We ran r2SCAN with HSE06 band edges on Cu on C's site in 4H-SiC (space group P63mc) (on the 2a site with 4 Si neighbours at a mean 1.89 Å) (remark: less sure for a partly filled d or f shell; an unsure finite-size correction; a charge may not be stable; the host's gap may be too narrow; this method missed its lab check) and found that its E(3+/2+) - E_VBM is 1.22 eV and its E_CBM - E(3+/2+) is 1.92 eV.
We ran r²SCAN on an O atom (bonded to 3 Ga; 3.94 Å from the defect) at an O vacancy holding two H (charge +2; as one H on metal and a hydroxyl; the missing O was bonded to 1 Ga and 3 Zn; nearest metals Ga at 1.7 Å, Zn at 2.1 Å, Zn at 2.2 Å, Zn at 2.7 Å and Ga at 3.0 Å) in amorphous In-Ga-Zn oxide (In:Ga:Zn = 1:3:2) (remark: such values missed their lab check; a learned potential made the glass; includes a lasting rearrangement of the glass) and found that its C_Q(¹⁷O) is 3.79 MHz and its EFG asymmetry parameter η is 0.32.
When the reaction Hf(NMe2)4 → C8H23HfN4* + H* (by C-H scission; Hf(NMe2)4 = tetrakis(dimethylamido)hafnium) at a full inhibitor layer of 3-hexyne (bound by hexyne → C6H9* + ½ H2; 3.3 per nm²) on clean molybdenum (110) surface (1.54 nm² surface unit cell) is calculated with r2SCAN+rVV10, the QTAIM charge of the reacting Mo atom at the transition state is 0.16 e, the QTAIM charge of the reacting C atom at the transition state is 0.40 e and the QTAIM charge of the reacting H atom at the transition state is -0.27 e.
When the decomposition of SiH2I* into SiH2* and I* over Si/Ti-terminated TiSi2(131) in the C54 phase (lattice constants ordered a < b < c) is calculated with RPBE//rev-vdW-DF2 (remark: no saddle was found on the path), the energy barrier of the proposed pathway from the adsorbed reactant is 0.00 eV.